Calculated properties

RuMn3Te8 [R-3]; PBEsol; lattice parameter a: 8.960 Å; c-axis lattice parameter: 10.98 Å; volumetric mass density: 8.393 g/cm³; average nearest-neighbor distance: 2.604 Å